In the lab, CaO (Fm-3m) shows a bulk modulus of 114 GPa (298 K, crystalline).
Task: estimate the r²SCAN result for rocksalt CaO in Fm3̄m.
Answer: pressure coefficient of the band gap dE_g/dP -2.0 meV/GPa, theoretical ∂Eg/∂(ln V) 0.23 eV, theoretical hydrostatic deformation potential of the lowest direct gap (dE/d ln V) 0.47 eV and hydrostatic bulk modulus 117 GPa